DFT results

Rb$_{4}$HClBr$_{2}$ [#10], -1% uniaxial strain along [001] by HSE06 -> longest distance from Cl to its first shell of neighbours 3.306 Å, mean transverse strain 0.302 %